At the GGA-PBEsol level, Hf2Ir (P4/mmm) shows a product of resistivity and electron mean free path in the ab plane of 9.659 10⁻¹⁶ Ω m², a ρλ along the c-axis of 18.86 10⁻¹⁶ Ω m², a ν (Hill average) of 0.326, a vL (polycrystal) of 3.909 km/s, a vt (polycrystal) of 1.987 km/s and a ΘD (elastic) of 251.0 K.
According to GGA-PBEsol, Cu₃Si (I4/mmm, No. 139) has a product of resistivity and electron mean free path in the ab plane of 8.796 10⁻¹⁶ Ω m² and a ρλ along the c-axis of 10.69 10⁻¹⁶ Ω m².
At the r²SCAN level, Lu2N (P-3m1) shows a product of resistivity and electron mean free path in the ab plane of 13.45 10⁻¹⁶ Ω m² and a ρλ along the c-axis of 14.85 10⁻¹⁶ Ω m².
At the GGA-PBEsol level, Ti₃WAl₂ (P4/mmm, No. 123) shows a product of resistivity and electron mean free path in the ab plane of 14.97 10⁻¹⁶ Ω m², a ρλ along the c-axis of 28.02 10⁻¹⁶ Ω m², a ν (Hill average) of 0.296, a vL (polycrystal) of 5.835 km/s, a vt (polycrystal) of 3.141 km/s and a ΘD (elastic) of 416.1 K.
According to r²SCAN, Hf₂CSn (R3̄m, No. 166) has a product of resistivity and electron mean free path in the ab plane of 9.438 10⁻¹⁶ Ω m² and a ρλ along the c-axis of 28.72 10⁻¹⁶ Ω m².
At the rVV10 level, BaN2 (I4/mmm) shows a product of resistivity and electron mean free path in the ab plane of 15.40 10⁻¹⁶ Ω m² and a ρλ along the c-axis of 7.340 10⁻¹⁶ Ω m².
At the r²SCAN level, Ca2AgCd (P4/mmm) (on the lattice of Ca2AgIn) shows a product of resistivity and electron mean free path in the ab plane of 9.988 10⁻¹⁶ Ω m² and a ρλ along the c-axis of 10.54 10⁻¹⁶ Ω m².
According to WC, Ta₃Au (P4/mmm, No. 123) has a product of resistivity and electron mean free path in the ab plane of 9.675 10⁻¹⁶ Ω m² and a ρλ along the c-axis of 9.056 10⁻¹⁶ Ω m².
According to r²SCAN, LaScAsTe (R3m, No. 160) has a product of resistivity and electron mean free path in the ab plane of 17.65 10⁻¹⁶ Ω m² and a ρλ along the c-axis of 59.31 10⁻¹⁶ Ω m².
At the GGA-PBEsol level, SrCuSb (P-6m2) (on the lattice of SrPtSb) shows a product of resistivity and electron mean free path in the ab plane of 57.83 10⁻¹⁶ Ω m² and a ρλ along the c-axis of 80.96 10⁻¹⁶ Ω m².
At the GGA-PBEsol level, Ta₄AlSi (I422, No. 97) shows a product of resistivity and electron mean free path in the ab plane of 17.70 10⁻¹⁶ Ω m², a ρλ along the c-axis of 8.511 10⁻¹⁶ Ω m², a ν (Hill average) of 0.257, a vL (polycrystal) of 5.283 km/s, a vt (polycrystal) of 3.021 km/s and a ΘD (elastic) of 394.2 K.
According to r²SCAN, TaNbC2 (P-6m2) has a product of resistivity and electron mean free path in the ab plane of 11.24 10⁻¹⁶ Ω m² and a ρλ along the c-axis of 6.442 10⁻¹⁶ Ω m².
According to GGA-PBEsol, Ti₃MoCu₂ (P3̄m1, No. 164) has a product of resistivity and electron mean free path in the ab plane of 10.09 10⁻¹⁶ Ω m², a ρλ along the c-axis of 9.856 10⁻¹⁶ Ω m², a ν (Hill average) of 0.384, a vL (polycrystal) of 5.475 km/s, a vt (polycrystal) of 2.378 km/s and a ΘD (elastic) of 328.9 K.
According to r²SCAN, CaPtAuIn (R3m) (on the lattice of SrPtAuIn) has a product of resistivity and electron mean free path in the ab plane of 10.15 10⁻¹⁶ Ω m² and a ρλ along the c-axis of 28.85 10⁻¹⁶ Ω m².
According to r²SCAN, VCuAl (I4mm) has a product of resistivity and electron mean free path in the ab plane of 11.12 10⁻¹⁶ Ω m² and a ρλ along the c-axis of 23.59 10⁻¹⁶ Ω m².
According to GGA-PBEsol, ScLa₂Y (I4̄m2, No. 119) has a product of resistivity and electron mean free path in the ab plane of 9.939 10⁻¹⁶ Ω m², a ρλ along the c-axis of 13.46 10⁻¹⁶ Ω m² and a ν (Hill average) of 0.323.
At the r²SCAN level, SrLa2Cu (P4mm) shows a product of resistivity and electron mean free path in the ab plane of 17.74 10⁻¹⁶ Ω m² and a ρλ along the c-axis of 26.56 10⁻¹⁶ Ω m².
According to GGA-PBEsol, bcc Li (-2.4% uniaxial strain parallel to [001]) has a product of resistivity and electron mean free path in the ab plane of 9.427 10⁻¹⁶ Ω m², a ρλ along the c-axis of 9.396 10⁻¹⁶ Ω m², a strain energy of -0.142 meV per atom and a stress along the uniaxial loading direction (positive for tension) of 0.092 GPa.
At the GGA-PBEsol level, YW₂Si₂C (P4/mmm, No. 123) shows a product of resistivity and electron mean free path in the ab plane of 13.65 10⁻¹⁶ Ω m², a ρλ along the c-axis of 15.91 10⁻¹⁶ Ω m², a ν (Hill average) of 0.291, a vL (polycrystal) of 5.922 km/s, a vt (polycrystal) of 3.214 km/s and a ΘD (elastic) of 429.6 K.
At the r²SCAN level, MoPt (P6̄m2, No. 187) (at the lattice parameters of MoRu) shows a product of resistivity and electron mean free path in the ab plane of 6.217 10⁻¹⁶ Ω m² and a ρλ along the c-axis of 6.284 10⁻¹⁶ Ω m².
At the r²SCAN level, Au₂AgGa (P4/mmm, No. 123) (at the lattice parameters of Pd₂AgGa) shows a product of resistivity and electron mean free path in the ab plane of 8.182 10⁻¹⁶ Ω m² and a ρλ along the c-axis of 9.678 10⁻¹⁶ Ω m².
According to r²SCAN, ScTiAuGa (P4mm, No. 99) has a product of resistivity and electron mean free path in the ab plane of 10.53 10⁻¹⁶ Ω m² and a ρλ along the c-axis of 18.08 10⁻¹⁶ Ω m².
At the GGA-PBEsol level, La₃Ge (I4/mmm, No. 139) shows a product of resistivity and electron mean free path in the ab plane of 9.258 10⁻¹⁶ Ω m², a ρλ along the c-axis of 11.35 10⁻¹⁶ Ω m² and a ν (Hill average) of 0.362.
According to GGA-PBEsol, Ta₃W₂Ti (P3m1, No. 156) has a product of resistivity and electron mean free path in the ab plane of 7.269 10⁻¹⁶ Ω m², a ρλ along the c-axis of 8.272 10⁻¹⁶ Ω m², a ν (Hill average) of 0.341, a vL (polycrystal) of 4.564 km/s, a vt (polycrystal) of 2.241 km/s and a ΘD (elastic) of 293.7 K.
At the SG4 level, body-centered cubic Nb ((001) biaxial strain, ε = +1%) shows a product of resistivity and electron mean free path in the ab plane of 3.907 10⁻¹⁶ Ω m², a ρλ along the c-axis of 3.798 10⁻¹⁶ Ω m², a strain energy of 2.468 meV per atom and a mean biaxial stress (tension positive) of 2.353 GPa.
At the GGA-PBEsol level, La₃ZnGa₂ (P4/mmm, No. 123) shows a product of resistivity and electron mean free path in the ab plane of 15.98 10⁻¹⁶ Ω m², a ρλ along the c-axis of 16.13 10⁻¹⁶ Ω m², a ν (Hill average) of 0.305, a vL (polycrystal) of 3.599 km/s, a vt (polycrystal) of 1.907 km/s and a ΘD (elastic) of 215.9 K.
At the GGA-PBEsol level, TiRuWN₃ (P6̄, No. 174) shows a product of resistivity and electron mean free path in the ab plane of 21.00 10⁻¹⁶ Ω m², a ρλ along the c-axis of 7.877 10⁻¹⁶ Ω m² and a ν (Hill average) of 0.362.
At the GGA-PBEsol level, Ir₂In₃ (P3̄m1, No. 164) shows a product of resistivity and electron mean free path in the ab plane of 8.891 10⁻¹⁶ Ω m², a ρλ along the c-axis of 16.19 10⁻¹⁶ Ω m², a ν (Hill average) of 0.340, a vL (polycrystal) of 4.205 km/s, a vt (polycrystal) of 2.072 km/s and a ΘD (elastic) of 258.7 K.
At the r²SCAN level, BaNiSi₂ (R3m, No. 160) shows a product of resistivity and electron mean free path in the ab plane of 18.59 10⁻¹⁶ Ω m² and a ρλ along the c-axis of 45.41 10⁻¹⁶ Ω m².
At the GGA-PBEsol level, Sc₂Zr₂Cd (I4/mmm, No. 139) shows a product of resistivity and electron mean free path in the ab plane of 12.99 10⁻¹⁶ Ω m², a ρλ along the c-axis of 27.95 10⁻¹⁶ Ω m², a ν (Hill average) of 0.301, a vL (polycrystal) of 4.678 km/s, a vt (polycrystal) of 2.498 km/s and a ΘD (elastic) of 296.9 K.
According to GGA-PBEsol, Hf2ZrRh (P4/mmm) has a product of resistivity and electron mean free path in the ab plane of 10.45 10⁻¹⁶ Ω m², a ρλ along the c-axis of 11.50 10⁻¹⁶ Ω m², a ν (Hill average) of 0.325, a vL (polycrystal) of 4.165 km/s, a vt (polycrystal) of 2.123 km/s and a ΘD (elastic) of 264.7 K.
According to N12, Zr₂GaC (R3m, No. 160) has a product of resistivity and electron mean free path in the ab plane of 13.52 10⁻¹⁶ Ω m² and a ρλ along the c-axis of 62.74 10⁻¹⁶ Ω m².